{"compound": "LaPt4Zn", "space_group": "Cmmm, orthorhombic", "method": "MACE-MPA-0 (machine-learned potential)", "bulk modulus B0 [GPa]": 150}